Q: What does r²SCAN give for a neutral Y-site vacancy in tetragonal Y2PdGa7 intermetallic (P-4m2) (30-site supercell, all Δμ = 0 relative to the elemental phases)?
A: The defect formation energy is 2.8 eV.